Computed values

| compound | space group | theory | result |
|---|---|---|---|
| Al2B12H12 | Fm-3 | r2SCAN | Al 3p PDOS per atom integrated over occupied states 0.4; mean energy of the filled aluminum 3p states measured from the valence band edge -3.98 eV; B 2p PDOS per atom integrated over occupied states 2.4; mean energy of the filled boron 2p states measured from the valence band edge -3.62 eV; H 1s PDOS per atom integrated over occupied states 0.9; mean energy of the filled hydrogen 1s states measured from the valence band edge -3.76 eV |
| RbNaPbF6 | P312 | r2SCAN | calculated spin-orbit-corrected direct band-gap energy 4.60 eV |
| C6H8ClNO3 | P21/c | r2SCAN+rVV10 shifted to the HSE06 gap | absorption threshold for vertical transitions at α = 1 μm⁻¹ 4.20 eV; calculated absorption onset energy minus bandgap 0.03 eV; absorption threshold for vertical transitions at α = 10 μm⁻¹ 4.34 eV; direct absorption coefficient at 589 nm 0.00 per μm; maximum theoretical PV efficiency for a 0.5-micrometer-thick absorber (direct absorption only) 0.0 % |
| FeSbSe | P21/c | r2SCAN | stiffness matrix element C44 89.1 GPa; stiffness matrix element C55 79.4 GPa; stiffness matrix element C66 105 GPa; stiffness matrix element C15 9.4 GPa; stiffness matrix element C25 -14.5 GPa; stiffness matrix element C35 -18.6 GPa |
| MgIrO4 | P21/c | HSE06 | calculated VBM–CBM gap 0.85 eV |
| Na4MgSi2Te6 | C2 | r2SCAN+rVV10 shifted to the HSE06 gap | calculated absorption onset energy minus bandgap 0.17 eV; absorption threshold for vertical transitions at α = 10 μm⁻¹ 3.09 eV; direct absorption coefficient at 589 nm 0.00 per μm; maximum theoretical PV efficiency for a 0.5-micrometer-thick absorber (direct absorption only) 7.8 % |
| Th2B2C3 | Pnnm | r2SCAN | Th 6d PDOS per atom integrated over occupied states 2.2; occupied Th 6d band center relative to the Fermi level -3.65 eV; Th 5f PDOS per atom integrated over occupied states 0.6; occupied Th 5f band center relative to the Fermi level -2.08 eV; B 2p PDOS per atom integrated over occupied states 2.2; C 2p PDOS per atom integrated over occupied states 3.2 |
| Tl2AgCaBr5 | Cmc21 | r2SCAN+rVV10 | EFG tensor eigenvalue V_zz for Ag 10.2 ×10²¹ V/m²; asymmetry parameter of the electric field gradient at Ag 0.46; EFG tensor eigenvalue V_zz for Ca 0.74 ×10²¹ V/m²; asymmetry parameter of the electric field gradient at Ca 0.16; unsigned quadrupole coupling constant (QCC) of Ca 0.728 MHz; highest-frequency Ca NQR line 0.156 MHz |